Calculated properties

Crystal; Theory; Result
R-3m Sb(0001) on Pnna GeAsSe(001); r2SCAN+rVV10; "shortest distance across 3.48 Å; interface dipole -0.09 eV"
Cmcm Fe3Al2Si4(010) on R-3m Sb2Te3(0001); r2SCAN+rVV10; "shortest distance across 2.41 Å; interface dipole -0.43 eV"
tetragonal Zr5Te4(100) deposited on hexagonal BN(0001); r2SCAN+rVV10; "shortest distance across 3.53 Å; interface dipole 0.08 eV"
R-3m HgIn(11-20) on P6322 BaAl2O4(0001); r2SCAN+rVV10; "shortest distance across 2.15 Å; interface dipole 2.27 eV"
hexagonal Zr(10-10) deposited on orthorhombic Ag2BaSnS4(010); r2SCAN+rVV10; "shortest distance across 2.47 Å; interface dipole -0.84 eV"
hexagonal BaAg5(0001) deposited on trigonal SnS2(0001); r2SCAN+rVV10; "shortest distance across 2.52 Å; interface dipole -3.10 eV"
tetragonal V3B2(100) deposited on tetragonal BaS3(100); r2SCAN+rVV10; "shortest distance across 1.87 Å; interface dipole -0.56 eV"
SiO2(001) (P43212) deposited on B2 TlCl(100); r2SCAN+rVV10; shortest distance across 2.18 Å
Pm-3m ZrRu(111) on P-3c1 Mg4Nb2O9(0001); r2SCAN+rVV10; "shortest distance across 2.17 Å; interface dipole 2.27 eV"
orthorhombic ScSi(010) deposited on chalcopyrite CuAlTe2(110); r2SCAN+rVV10; "shortest distance across 2.39 Å; interface dipole -1.99 eV"
hexagonal MoP(0001) deposited on M'-type GdTaO4(001); r2SCAN+rVV10; "shortest distance across 1.97 Å; interface dipole -0.37 eV"
cubic MgAu(100) deposited on rhombohedral Sb2Te3(0001); r2SCAN+rVV10; "shortest distance across 2.77 Å; interface dipole -0.79 eV"
CsCl-type HoMg(111) deposited on cubic Ge(111); r2SCAN+rVV10; "shortest distance across 2.66 Å; interface dipole -1.91 eV"
MAX-phase Zr2InN(0001) deposited on orthorhombic MgB7(001); r2SCAN+rVV10; "shortest distance across 2.30 Å; interface dipole 0.65 eV"
cubic MgAl2O4(100) deposited on tetragonal ZnGeAs2(100); r2SCAN+rVV10; shortest distance across 1.87 Å
cubic Sc3InN(100) deposited on tetragonal LaOCl(001); r2SCAN+rVV10; "shortest distance across 2.68 Å; interface dipole 0.38 eV"
antifluorite Rh2P(110) deposited on orthorhombic CaZrO3(100); r2SCAN+rVV10; "shortest distance across 2.04 Å; interface dipole 0.65 eV"
orthorhombic HfSi(001) deposited on α-CaF2(111); r2SCAN+rVV10; "shortest distance across 2.14 Å; interface dipole 0.86 eV"
D8m W5Si3(100) deposited on SiO2(001) (I-42d); r2SCAN+rVV10; "shortest distance across 2.16 Å; interface dipole 0.15 eV"
orthorhombic Pd2B(101) deposited on orthorhombic TiP2S6(100); r2SCAN+rVV10; "shortest distance across 1.79 Å; interface dipole -0.27 eV"
cubic VN(100) deposited on cubic SrSe(100); r2SCAN+rVV10; "shortest distance across 2.88 Å; interface dipole 0.53 eV"
rhombohedral As(0001) deposited on cubic Cu3NbSe4(110); r2SCAN+rVV10; "shortest distance across 2.31 Å; interface dipole -0.25 eV"
MgCu2-type ZrW2(111) deposited on tetragonal ZnF2(101); r2SCAN+rVV10; "shortest distance across 2.08 Å; interface dipole -1.19 eV"
hexagonal Ti2AlC(0001) deposited on tetragonal AgLaOS(001); r2SCAN+rVV10; "shortest distance across 2.40 Å; interface dipole 2.39 eV"